Q: What does optB88-vdW give for monoclinic SnGeS3 in #14?
A: The formation energy is -0.45 eV per atom.

Task: estimate the r2SCAN+D3 result for InAlP2 in I-42d.
Answer: formation energy -0.55 eV per atom